Simulation summary

formula; space group; system; lab value; theory; remark; result
Ge₂PbSi₅; Pmm2, No. 25; +2.4% uniaxial deformation along [001], cell otherwise fixed; -; GFN1-xTB (tight binding); -; "energy relative to the unstrained cell 4.360 meV/atom; uniaxial stress, positive in tension 2.302 GPa"
O₅SnW; C2, No. 5; uniaxial strain ∥ [010]: +3%; -; DFT-LDA; -; electron effective mass 1.28 electron masses
Co₂Cu₂Pt; R3̄m, No. 166; cell parameters taken from Co₂NiCu₂; -; r2SCAN meta-GGA; -; "density of states within about 0.2 eV of the Fermi level 0.665 states/eV per atom; spin polarisation near the Fermi level -61.20 %; largest spin moment on one atom 1.853 μB"
ScBiS3; R3c; -; -; DFT-LDA; doubtful; electron effective mass 0.73 electron masses
Fe₂InNb₂; P4/mbm, No. 127; -; -; MACE-MPA-0 (machine-learned potential); -; volume 15.5 Å³ per atom
C₄H₂₄Cl₂N₈NiO₈Te₄; P1̄, No. 2; -; -; rVV10; without LO-TO splitting; highest zone-center phonon 3339 cm⁻¹
AuInNiPd; Pmmm, No. 47; -; -; vdW-DF-cx; -; volume 15.6 Å³ per atom
Au₃S₃TaTe; R3m, No. 160; -; -; r2SCAN meta-GGA; -; bulk modulus 35 GPa
Br₃TlYb; Pm3̄m, No. 221; -; -; MACE-MPA-0 (machine-learned potential); -; volume 36.7 Å³ per atom
AgCoNi; P3m1, No. 156; -; -; SevenNet-0 (machine-learned potential); without LO-TO splitting; highest zone-center phonon 271 cm⁻¹
H₃S₂; P1, No. 1; -; -; RPA@r2SCAN; doubtful: it includes the strain energy of another functional's geometry; formation energy -0.18 eV per atom
HfO; I4₁md, No. 109; -; -; r2SCAN meta-GGA; -; volume 11.9 Å³ per atom
ordered SnS₀.₇₅Te₀.₂₅; Amm2, No. 38; cell parameters taken from Pb₄S₃Te; -; HSE06 hybrid DFT; -; computed smallest direct gap 0.303 eV
ordered ZnAlSi₀.₅Ge₀.₅O₄F; C2, No. 5; -; -; DFT (PBEsol); -; hole mass (harmonic mean over directions) 3.028 m_e
F₅InMg; Immm, No. 71; -; -; DFT (PBEsol); -; "density 4.037 g/cm³; lattice constant a 3.680 Å; lattice constant b 6.550 Å; lattice constant c 7.989 Å"
Ga₂NP; Pmn2₁, No. 31; -; -; r2SCAN meta-GGA; -; computed band gap 0.00 eV
Mg₃O₈P₂; Cmce, No. 64; (001) in-plane biaxial strain of +2%; unstrained Mg3O8P2 (farringtonite, P21/c): refractive index = 1.544 (at 589 nm, middle principal value); HSE06+BSE; -; "binding energy of the lowest direct exciton 0.872 eV; refractive index at 589 nm with excitons 1.707"
AgLiPb₂S₃; Cm, No. 8; -; -; rVV10; -; hole mass (harmonic mean over directions) 0.583 m_e
Ru₇Ti₂; Fmmm, No. 69; cell parameters taken from Ti₂Al₇; -; r2SCAN+rVV10; -; density of states within about 0.2 eV of the Fermi level 1.476 states/eV per atom
Au₃CuO₈Rb₄; Cm, No. 8; -; -; PET-OMAD-S (machine-learned potential); -; volume 21.0 Å³ per atom
2H-BaNiO₃; P6₃/mmc, No. 194; (0001) in-plane biaxial strain of -2%; -; r2SCAN meta-GGA; doubtful: two programs disagree under PBEsol; energy relative to the unstrained cell 8.651 meV/atom
NiAs-type BaO; -; (112̄0) in-plane biaxial strain of -2.4%; -; r2SCAN meta-GGA; -; "median energy of the optical transitions 8.148 eV; energy relative to the unstrained cell 10.34 meV/atom; mean in-plane stress, positive in tension -3.151 GPa"
V2CoNi2Si4; P3m1; -; -; r2SCAN meta-GGA; -; "density of states within about 0.2 eV of the Fermi level 0.402 states/eV per atom; spin polarisation near the Fermi level 52.74 %; largest spin moment on one atom 0.735 μB"
FeKO₆Ta₂; Fm3̄m, No. 225; -; -; DFT (PBEsol); "not the ground state; without LO-TO splitting"; highest zone-center phonon 934 cm⁻¹
Co₄Ga₂MgV; P4/mmm, No. 123; -; -; vdW-DF-cx; -; "density of states within about 0.2 eV of the Fermi level 0.797 states/eV per atom; spin polarisation near the Fermi level 45.80 %; largest spin moment on one atom 0.272 μB"
AlPuRh; P6̄2m, No. 189; -; -; HISS; not the ground state; magnetic moment 1.77 μB per atom
CdI₂O₂Sn₂; C2/m, No. 12; -; -; r2SCAN+rVV10; -; "density 6.066 g/cm³; mean distance to the nearest neighbour 2.396 Å; lattice constant a 12.64 Å; lattice constant b 3.894 Å; lattice constant c 8.428 Å; β of the conventional cell 123.0 °"
Ca₂O₈SnTi₂; C2/m, No. 12; uniaxial strain ∥ [001]: -1.5%; -; DFT-LDA; doubtful; electron effective mass 2.19 electron masses
CNb₂Se₂; R3̄m, No. 166; initially C2/m; -; r2SCAN+D3(BJ); -; computed band gap 0.00 eV
ordered SnSe₀.₂₅S₀.₇₅; Pm, No. 6; (010) in-plane biaxial strain of -3.6%; -; r2SCAN meta-GGA; -; volume 24.5 Å³ per atom
C₂Cl₄N₃P; Cmcm, No. 63; -; -; r2SCAN+D4; -; electron effective mass 4.52 electron masses
As₂BSc₄; I4/mmm, No. 139; -; -; WC; -; volume 19.1 Å³ per atom